Calculated properties

monoclinic LiBaAlF6 [P21/c, no. 14] by r²SCAN shifted to the HSE06 gap -> static refractive index n(0) 1.44, optical dielectric constant 2.09, real refractive index (589 nm) 1.45, long-wavelength Δn 0.010, birefringence at 589 nm 0.010, Abbe no. 110
hexagonal CaPd2Zn3 [P6/mmm, no. 191] by DFT-r2SCAN -> Ca 3d PDOS at EF (states/eV/Ca atom) 0.45, Pd 4d PDOS at EF (states/eV/Pd atom) 0.16, Zn 3d PDOS at EF (states/eV/Zn atom) 0.009